C2H6N4Se2 (space group P2_1/c) was studied in DFT-LDA, where its hole conductivity effective mass (directional harmonic mean) equals 1.413 m_0.

Within DFT (PBEsol), MgLa2GeO6 (space group R-3) (-2% biaxial strain in the (0001) plane) (remark: doubtful) is found to have a hole conductivity effective mass (directional harmonic mean) of 1.683 m_0.

Within DFT (r2SCAN), BaIn2Te4 (space group I422) is found to have a hole conductivity effective mass (directional harmonic mean) of 0.355 m_0.

Be3HgZn3Te7 (space group R3m) was studied in DFT (PBEsol), where its hole conductivity effective mass (directional harmonic mean) equals 0.329 m_0.

YGaS3 (space group Pnma) was studied in DFT (r2SCAN), where its hole conductivity effective mass (directional harmonic mean) equals 0.581 m_0.

Within rev-vdW-DF2, W4SeTe7 (space group Pm) (remark: doubtful) is found to have a hole conductivity effective mass (directional harmonic mean) of 1.452 m_0.

Ca2Cu2ZnO2S2 (space group I4/mmm) (ε_biax = -1.5% in the (100) plane) was studied in DFT (PBEsol), where its hole conductivity effective mass (directional harmonic mean) equals 0.689 m_0, its total energy per atom referenced to zero strain equals 3.763 meV atom⁻¹ and its mean in-plane stress (negative in compression) equals -2.725 GPa.

Within DFT (PBEsol), CdBr3 (space group C2) is found to have a hole conductivity effective mass (directional harmonic mean) of 1.930 m_0.

Within DFT-LDA, MgHgZnSe3 (space group Imm2) is found to have a hole conductivity effective mass (directional harmonic mean) of 0.206 m_0.

C12H12Cl4N2Ni (space group P-1) was studied in HISS (remark: doubtful), where its hole conductivity effective mass (directional harmonic mean) equals 2.188 m_0.

Within DFT (PBEsol), TiSSe (space group I212121) (-1% uniaxial strain along [010]) is found to have a hole conductivity effective mass (directional harmonic mean) of 0.757 m_0, a total energy per atom referenced to zero strain of 0.257 meV atom⁻¹ and a uniaxial stress σ (positive in tension) of -0.165 GPa.

Within DFT (r2SCAN), FeSbTe (space group P2_1/c) (uniaxially strained by +2.25% along [100], zero transverse strain) is found to have a hole conductivity effective mass (directional harmonic mean) of 0.704 m_0, a total energy per atom referenced to zero strain of 6.813 meV atom⁻¹ and a uniaxial stress σ (positive in tension) of 4.676 GPa.

Within r2SCAN+D3(BJ), HfMo2S8 (space group P-3m1) is found to have a hole conductivity effective mass (directional harmonic mean) of 0.717 m_0.

SiCl2F3I (space group Cmce) (at 1 GPa) was studied in rVV10, where its hole conductivity effective mass (directional harmonic mean) equals 1.206 m_0.

Within DFT (PBEsol), KBa2BiO5 (space group Immm) (-0.5% biaxial strain in the (010) plane) (remark: doubtful) is found to have a hole conductivity effective mass (directional harmonic mean) of 1.752 m_0.

Within DFT (PBEsol), zinc metasilicate (space group R-3c) is found to have a hole conductivity effective mass (directional harmonic mean) of 2.028 m_0.

C6H11NO2 (space group P-1) (+1% uniaxial strain along [010]) was studied in rVV10 (remark: doubtful: a label or description may not fit the structure that was computed), where its hole conductivity effective mass (directional harmonic mean) equals 7.773 m_0 and its uniaxial stress σ (positive in tension) equals 0.119 GPa.

Within TM, BiTlF6 (space group R-3) is found to have a hole conductivity effective mass (directional harmonic mean) of 1.344 m_0.

Within DFT (r2SCAN), Li2MgSnTe4 (space group I-4) is found to have a hole conductivity effective mass (directional harmonic mean) of 0.461 m_0.

La3Au3AsP2H3 (space group R3) was studied in TASK, where its hole conductivity effective mass (directional harmonic mean) equals 0.234 m_0.

lead pyrotantalate (space group C2/m) was studied in DFT (PBEsol), where its hole conductivity effective mass (directional harmonic mean) equals 0.739 m_0.

Within r2SCAN+rVV10, CsRhS2 (space group R3m) is found to have a hole conductivity effective mass (directional harmonic mean) of 1.197 m_0.

Within DFT (r2SCAN), Ga2Al8P4Sb5As (space group C2) (+1% biaxial strain in the (001) plane) is found to have a hole conductivity effective mass (directional harmonic mean) of 0.228 m_0, a total energy per atom referenced to zero strain of 1.642 meV atom⁻¹ and a mean in-plane stress (negative in compression) of 1.056 GPa.

YAu3O6 (space group C2/m) was studied in DFT (r2SCAN), where its hole conductivity effective mass (directional harmonic mean) equals 1.390 m_0, its G_VRH equals 33.79 GPa, its E_Hill equals 91.92 GPa, its VRH Poisson's ratio equals 0.360 and its aggregate compressional wave velocity VP equals 4.117 km/s.

Within DFT (r2SCAN), NaCaInF6 (space group P3) (remark: doubtful) is found to have a hole conductivity effective mass (directional harmonic mean) of 6.179 m_0.

Within DFT (r2SCAN), AuInGeSe2S2 (space group C2) (-1.6% uniaxial strain parallel to [100]) is found to have a hole conductivity effective mass (directional harmonic mean) of 0.307 m_0, a total energy per atom referenced to zero strain of 1.890 meV atom⁻¹ and a uniaxial stress σ (positive in tension) of -1.483 GPa.

GeAt2 (space group P6_3mc) (in the unit cell of SnAt2) was studied in r2SCAN+rVV10 (remark: doubtful), where its hole conductivity effective mass (directional harmonic mean) equals 0.776 m_0.

Within BEEF-vdW, Pb2Zn2Se3Te (space group P3m1) is found to have a hole conductivity effective mass (directional harmonic mean) of 0.525 m_0.

SnGa4S7 (space group Pc) (ε_biax = +2% in the (001) plane) was studied in DFT (PBEsol), where its hole conductivity effective mass (directional harmonic mean) equals 1.489 m_0, its total energy per atom referenced to zero strain equals 4.067 meV atom⁻¹ and its mean in-plane stress (negative in compression) equals 1.452 GPa.

K2Ca2SbBi (space group P4mm) was studied in DFT (r2SCAN) (remark: doubtful), where its hole conductivity effective mass (directional harmonic mean) equals 2.222 m_0.

Within DFT (PBEsol), delafossite silver aluminate (space group R-3m) (+1.5% uniaxial strain parallel to [11-20]) (remark: doubtful) is found to have a hole conductivity effective mass (directional harmonic mean) of 1.115 m_0.

Within SCAN, brookite titanium dioxide (space group Pbca) (under +6.75% shear between [010] and [001]) is found to have a hole conductivity effective mass (directional harmonic mean) of 1.672 m_0. In experiments on unstrained TiO2 (anatase, I41/amd), the hole mass is 0.8 m_e (298 K).